Calculated properties

compound & space group & case & functional & remark & result \\
\hline
hexagonal Nb$_{4}$B$_{2}$SnS & P$\bar{6}$m2, no. 187 & - & PET-MAD-S 1.6 (machine-learned potential) & - & VRH shear modulus G 92.75 GPa; E$_{VRH}$ 231.8 GPa; second-order elastic constant C$_{11}$ 263.0 GPa; second-order elastic constant C$_{12}$ 73.67 GPa; second-order elastic constant C$_{13}$ 124.0 GPa; second-order elastic constant C$_{33}$ 220.1 GPa \\
orthorhombic Mg$_{4}$La$_{2}$PtPd (010) & Amm2, no. 38 & 6.4-Å-thick slab & HISS & - & electron work function 3.2 eV \\
Sc3NiZn2 & Cmmm & (010) surface, 20.6 Å film & HSE06 hybrid DFT & - & electron work function 3.9 eV \\
tetragonal MoPd$_{9}$Ag$_{2}$ & P4/mmm, no. 123 & indium at the silver position ($\mathrm{In_{Ag}}$), 1 out of 4 & vdW-DF-C09 & doubtful: it includes the strain energy of another functional's geometry & ΔE$_{sub}$ -1.7 eV \\
monoclinic MnTe$_{2}$S$_{6}$ & C2/m, no. 12 & neutral manganese-on-tellurium antisite ($\mathrm{Mn_{Te}}$), 27-atom supercell, elemental reference states & rVV10 & - & formation energy -1.6 eV \\
orthorhombic Sc$_{4}$Zn$_{6}$SiGe & Fmm2, no. 42 & - & vdW-DF3-opt2 & doubtful: the cell and its end members may not have kept one structure & mixing energy relative to Sc$_{2}$Zn$_{3}$Si and Sc$_{2}$Zn$_{3}$Ge in the Fmmm structure 0.018 meV per atom \\
tetragonal MgTaPt$_{2}$ & P4/mmm, no. 123 & - & r2SCAN meta-GGA & - & average volume per atom 16 A^3/atom \\
rhombohedral Ba$_{2}$CaAu (11$\bar{2}$0) & R3m, no. 160 & 6.7-Å-thick slab & r2SCAN+SOC & - & DOS near E$_{F}$ (about ±0.2 eV) 1.247 states/eV per atom \\
hexagonal Hf$_{3}$AlN$_{2}$ & P6$_{3}$/mmc, no. 194 & - & mTASK & - & DOS near E$_{F}$ (about ±0.4 eV) 0.288 states/eV per atom \\
tetragonal YSc$_{6}$InN$_{8}$ & P4/mmm, no. 123 & - & CAM-B3LYP & - & theoretical largest gap near E$_{F}$ 4.203 eV; theoretical occupied-unoccupied gap 4.203 eV \\
monoclinic Pb$_{2}$CdSeTe$_{2}$ & C2/m, no. 12 & neutral lead vacancy defect ($\mathrm{Vac_{Pb}}$) (next to 1 Se and 5 Te), 36-atom supercell, elemental reference states & HSE06 hybrid DFT & doubtful: it includes the strain energy of another functional's geometry & formation energy 2.1 eV \\
tetragonal VNi$_{2}$Zn (110) & P4/mmm, no. 123 & 9.0-Å-thick slab & DFT (PBEsol) & - & E$_{surf}$ 2.5 J/m^2 \\